Task: estimate the HSE06 ΔSCF result for an O atom (bonded to 3 Al at 1.75 to 1.88 Å; 5.2 Å into the amorphous Al2O3 from the interface) in a stack of amorphous Al$_2$O$_3$ film on amorphous SiO$_2$ (remark: atoms' shifts narrowly missed their lab check; one small model of the interface).
Answer: O 1s core-level shift with respect to the mean binding energy in the a-Al$_2$O$_3$ interior 0.00 eV

Task: estimate the r²SCAN ΔSCF on HSE06 geometries result for an O atom (bonded to 2 Hf at 2.05 to 2.11 Å and 1 In at 2.16 Å; 0.7 Å into the amorphous HfO2 from the interface) in a stack of HfO$_2$ on InAs(001) (In-term.) (remark: atoms' shifts narrowly missed their lab check; one small model of the interface).
Answer: O 1s core-level shift with respect to the mean binding energy in the a-HfO$_2$ interior -0.47 eV

Task: estimate the r²SCAN ΔSCF result for the point defect Se$_{\mathrm{O}}$ in monoclinic InGaZnO$_4$ [P2/m] (Ga and Zn ordered in rows, charge +4, on the O site with 1 Ga at 1.94 Å and 3 In at 2.21 to 2.23 Å, atom: O with 1 Se at 1.78 Å, 1 Zn at 2.11 Å and 2 In at 2.32 to 2.40 Å, 1.8 Å from the defect) (remark: such values missed their lab check).
Answer: oxygen 1s core-electron binding energy minus its value at the same site in the defect-free lattice 2.80 eV, O 1s core-level binding energy shift relative to the average over O sites in the perfect crystal 2.57 eV, initial-state component of the oxygen 1s XPS chemical shift, referenced to the same crystallographic site in the defect-free host 2.90 eV and final-state contribution to the O 1s core-level shift relative to the same site in the perfect crystal -0.10 eV

Task: estimate the PBEsol ΔSCF on r²SCAN+rVV10 geometries result for an O atom (bonded to H and C, and to Ni of the surface) of intact adsorbed acetic acid on bare NiSi(010), in the setting Pnma, whose b is the shortest axis (coverage 0.89 per nm²) (remark: not checked against measurements; the thin slab distorts; the surface is metastable, as it has a lower form; at best metastable, as a reacted form is lower).
Answer: XPS chemical shift of O 1s vs. O bonded to H and C in the free AcOH molecule, corrected by adding the adsorbate-free surface's work function -2.65 eV

Q: What does HSE06 ΔSCF on r²SCAN geometries give for an O atom (neighbours Ga at 1.86 Å (which has 4 O), Zn at 1.97 Å (4 O), In at 2.06 Å (5 O)) in amorphous In-Ga-Zn oxide (In:Ga:Zn = 1:1:4) (defect-free, quenched sample 1) (remark: not checked against measurements; a learned potential made the glass)?
A: The O 1s binding energy relative to the average for oxygen in the defect-free film is 0.05 eV.

Task: estimate the PBEsol ΔSCF on r²SCAN geometries result for an O atom (bonded to 1 Ti at 1.81 Å and 1 Hf at 1.97 Å with an angle of 122°; 2.5 Å from the defect's centre; 1.9 Å into the monoclinic HfO2(010) from the electrode's outer plane) at interstitial F (2.6 Å into the monoclinic HfO2(010) from the electrode's outer plane) in a stack of metal-insulator-metal stack of monoclinic (010) HfO$_2$ with (001) TiN electrodes and an additional oxygen dose of 3.7 × 10¹⁴ atoms/cm² (remark: atoms' shifts narrowly missed their lab check; one small model of the interface; includes a wider rearrangement of the stack).
Answer: O 1s BE shift vs. the same atom without the defect -0.55 eV, O 1s core-level shift in the initial-state approximation, with respect to the same atom in the absence of the defect -0.31 eV and contribution of final-state screening to the oxygen 1s XPS shift compared with the same atom without the defect -0.24 eV

Task: estimate the PBEsol ΔSCF on HSE06 geometries result for an O atom (bonded to 2 Si at 1.63 to 1.64 Å with an angle of 132°; 2.5 Å from the defect's centre; 2.8 Å into the amorphous SiO2 from the interface) at an O vacancy (charge 0; 2.7 Å into the amorphous SiO2 from the interface) in a stack of SiO2 on Si0.75Ge0.25(001) strained to Si (remark: atoms' shifts narrowly missed their lab check; one small model of the interface; the alloy is an ordered stand-in).
Answer: O 1s chemical shift from the average binding energy in the bulk-like region of the amorphous SiO$_2$ in the absence of the defect -0.48 eV, O 1s binding energy shift due to initial-state effects, relative to the line averaged over the interior of the amorphous SiO$_2$ before the defect is introduced -0.12 eV and O 1s binding energy shift arising from final-state effects, relative to the average line inside the amorphous SiO$_2$ in the absence of the defect -0.36 eV

Task: estimate the LAK ΔSCF on r²SCAN geometries result for an O atom (neighbours Zn at 1.95 Å (which has 4 O), In at 2.09 Å (6 O), In at 2.16 Å (6 O), In at 2.26 Å (6 O)) in amorphous oxide with a metal composition of In:Ga:Zn = 2:1:2 (non-defective cell, melt-quench realization 2) (remark: not checked against measurements; a learned potential made the glass).
Answer: O 1s binding energy relative to the average for oxygen in the defect-free film -0.06 eV

Task: estimate the HSE06 ΔSCF on r²SCAN geometries result for an O atom (neighbours Ga at 1.88 Å (which has 4 O), In at 2.09 Å (5 O), In at 2.18 Å (6 O)) in amorphous In-Ga-Zn oxide (In:Ga:Zn = 2:2:1) (defect-free, quenched sample 1) (remark: not checked against measurements; a learned potential made the glass).
Answer: O 1s binding energy relative to the average for oxygen in the defect-free film 0.22 eV

Task: estimate the r²SCAN ΔSCF result for an O atom (neighbours In at 2.11 Å (which has 5 O), In at 2.26 Å (5 O), In at 2.26 Å (5 O), In at 2.62 Å (6 O); 2.75 Å from the defect) at an O vacancy (charge 0; the missing O was bonded to 3 In; nearest metals In at 1.5 Å, In at 2.0 Å, In at 2.3 Å, In at 3.4 Å and In at 3.6 Å) in amorphous In2O3 (remark: not checked against measurements; a learned potential made the glass; it may ionize in a larger cell).
Answer: O 1s binding energy relative to the average for oxygen in the defect-free film -0.04 eV

Task: estimate the LAK ΔSCF on r²SCAN geometries result for an O atom (bonded to 2 Ta at 1.86 to 1.92 Å with an angle of 154°; 4.0 Å into the amorphous Ta2O5 from the electrode's outer plane) in a stack of amorphous Ta2O5 between TiN(001) electrodes with 5.2 more O per nm² (remark: atoms' shifts narrowly missed their lab check; one small model of the interface; the shift's zero is unsure by a few tenths of an eV).
Answer: O 1s peak shift toward higher binding energy from the average position in a-Ta$_2$O$_5$ at 3 to 5.5 Å from the metal surface -0.03 eV

Task: estimate the HSE06 ΔSCF on r²SCAN geometries result for a random atom in amorphous oxide with a metal composition of In:Ga:Zn = 5:1:3 (defects: none) (remark: not checked against measurements; a learned potential made the glass).
Answer: mean core-level binding-energy shift ΔE$_B$ of O 1s (3 sites bonded to 2 In and 1 Ga, zero at the O average of the defect-free film) 0.04 eV, O 1s core-level shift (CLS) averaged over the 3 sites with 2 In, 1 Ga and 1 Zn as bonded neighbours, referenced to the mean O binding energy in the defect-free film 0.30 eV, mean core-level binding-energy shift ΔE$_B$ of O 1s (3 sites bonded to 2 In and 1 Zn, zero at the O average of the defect-free film) -0.65 eV, mean core-level binding-energy shift ΔE$_B$ of O 1s (7 sites bonded to 2 In and 2 Zn, zero at the O average of the defect-free film) 0.12 eV, avg. ΔBE(O 1s) (4 sites bonded to 3 In, vs. mean O BE of the defect-free film) -0.49 eV and mean core-level binding-energy shift ΔE$_B$ of O 1s (5 sites bonded to 3 In and 1 Zn, zero at the O average of the defect-free film) -0.02 eV

Q: What does HSE06 ΔSCF on r²SCAN geometries give for Ge$_{\mathrm{Si}}$–O$_{\mathrm{i}}$ in low quartz (SiO$_2$) (charge 0, atom: O with 1 O at 1.48 Å and 1 Ge at 1.77 Å, bonded to the defect's own O) (remark: such values missed their lab check)?
A: The change in oxygen 1s binding energy from its perfect-crystal value is 0.97 eV.

Q: What does HSE06 ΔSCF on r²SCAN geometries give for an O atom (of a hydroxyl; neighbours Ga at 1.85 Å (which has 4 O), Zn at 2.00 Å (3 O); H at 0.983 Å; 0.98 Å from the defect) at interstitial H (charge -1; as a hydroxyl; nearest metals Ga at 2.5 Å, Zn at 2.5 Å, Ga at 2.6 Å, In at 3.0 Å and Zn at 3.4 Å) in amorphous In-Ga-Zn oxide (In:Ga:Zn = 1:3:2) (remark: a learned potential made the glass; metals trap two of the electrons, and in HSE06 such forms are almost never as stable as charge +1; without the cell's charged background, about 0.2 eV higher per unit of positive charge)?
A: The O 1s binding energy relative to the average for oxygen in the defect-free film is 0.80 eV.

Task: estimate the LAK ΔSCF on r²SCAN geometries result for an O atom (bonded to 1 Hf at 2.04 Å and 3 W at 2.09 to 2.16 Å; 1.2 Å outside the electrode's outer plane) in a stack of a-HfO$_2$ with W(110) top and bottom electrodes (remark: atoms' shifts narrowly missed their lab check; one small model of the interface; the stack has a lower, rebuilt form; the shift's zero is unsure by a few tenths of an eV).
Answer: O 1s peak shift toward higher binding energy from the average position in a-HfO$_2$ at 3 to 5.5 Å from the metal surface 0.89 eV

Task: estimate the r²SCAN ΔSCF result for an O atom (neighbours Ga at 1.83 Å (which has 4 O), Ga at 1.91 Å (4 O), Zn at 1.93 Å (4 O)) in amorphous GaZnO_x (Ga/Zn = 2/1) (non-defective cell, melt-quench realization 2) (remark: not checked against measurements; a learned potential made the glass).
Answer: O 1s binding energy relative to the average for oxygen in the defect-free film -0.03 eV